Compound	Case	Functional	Remark	log10[uptake rate on Ru(0001) / uptake rate on Si<sub>3</sub>N<sub>4</sub>] at 150 °C	log10[uptake rate on Ru(0001) / uptake rate on Si<sub>3</sub>N<sub>4</sub>] at 250 °C	log10[uptake rate on Ru(0001) / uptake rate on Si<sub>3</sub>N<sub>4</sub>] at 350 °C
bare Ru(0001) versus amorphous Si<sub>3</sub>N<sub>4</sub> with 4.3 NH<sub>2</sub> and 4.3 NH per nm²	initial uptake of bis(ethylcyclopentadienyl)ruthenium after the inhibitor diethyl disulfide (100 Pa; a layer with a one-molecule gap in each cell wherever it stays), precursor gas at 10 Pa	transition-state theory on rev-vdW-DF2//r2SCAN+rVV10 (no better than guessing on published processes)	this method missed its lab check on sticking probabilities; first steps on ideal surfaces, not a film's selectivity; one patch of a glass that a learned potential made; the slab has a lower form; this approach missed its lab check on selectivity; uptake on Ru(0001) is rough; uptake on Si3N4 is rough	24.3	20.7	18.0